* bare Al0.5Ga0.5N(10-10) surface, reaction NH3(g) → NH2* + H* (dissociative adsorption; NH2 goes to the Ga atom and H to the N atom) at two bonded surface atoms (bare Ga and bare N), surface cell area 1.27 nm²: r2SCAN+rVV10 (remark: one random arrangement of the alloy) length of the new N-Ga bond in the product 1.85 Å, length of the new H-N bond in the product 1.02 Å
* bare GaN(10-10) slab with one In replacing the nearest like top-layer atom that is not bonded to the active site, reaction NH3(g) → NH2* + H* (dissociative adsorption; NH2 goes to the Ga atom and H to the N atom) at two bonded surface atoms (bare Ga and bare N), surface cell area 1.32 nm²: r2SCAN+rVV10 length of the new N-Ga bond in the product 1.99 Å, length of the new H-N bond in the product 1.02 Å
* bare amorphous InGaZnO4, reaction Hf(NMe2)3* → Hf(NMe2)2* + NMe2* (further dissociation; following Hf(NMe2)4 → Hf(NMe2)3* + NMe2*; the grafted Hf is bonded to two O of the surface), surface cell area 1.16 nm²: r2SCAN+rVV10 (remark: one patch of a glass that a learned potential made; other bonds change too) length of the new N-Ga bond in the product 2.08 Å